DFT results

Cd2Zn4S2TeSe3 [Cm] by HSE06 -> computed band gap 1.77 eV